Calculated properties

According to LAK on r2SCAN geometries, an O atom (neighbours Ga at 1.81 Å (which has 4 O), In at 2.17 Å (5 O), In at 2.21 Å (6 O); 3.6 Å from the defect) at an O vacancy holding one H (charge 0; as H on metal; the missing O was bonded to 2 In, 1 Ga and 1 Zn; nearest metals In at 1.9 Å, In at 2.1 Å, Zn at 2.2 Å, Ga at 3.3 Å and Ga at 3.4 Å) in amorphous-phase InGaZnO₄ (remark: a learned potential made the glass; it may ionize in a larger cell; this form is never the stable one in HSE06) has a net s spin on the atom (in its PAW sphere) of 0.007 electrons and a net p spin on the atom (in its PAW sphere) of 0.058 electrons.